Br5 Rb2 V1 [I4mm], -0.8% uniaxial strain parallel to [001] | mBEEF (remark: doubtful: the average over energy may be far from the value at the Fermi level itself, and can even change the other way) | density of states within about 0.2 eV of the Fermi level: 0.697 states/eV per atom
Pt1 S6 Se2 Zr3 [R$\bar{3}$m] | r2SCAN | bulk modulus: 43 GPa
Nb1 Sb1 V2 [Ama2] | PET-MAD-S 1.6 (machine-learned potential) | energy of formation: -0.24 eV per atom
Br2 Cl1 Zr1 [Amm2] | PBEsol | calculated smallest direct gap: 0.272 eV
Fe1 Ga5 La1 [P4/mmm] | PET-OMat-S (machine-learned potential) (remark: not the ground state) | bulk modulus: 73 GPa
Co6 W7 [R$\bar{3}$m], (10$\bar{1}$0) plane strained biaxially by +1.2% | r2SCAN | density of states within about 0.4 eV of the Fermi level: 0.829 states/eV per atom | energy relative to the unstrained cell: 5.491 meV/atom | mean in-plane stress, positive in tension: 5.827 GPa
Sn3GeSi10 [R3m] | PBEsol | volume: 23.0 Å³ per atom
Co2 Si2 Y1 [I4/mmm], at p = 5 GPa | PBEsol | calculated band gap: 0.00 eV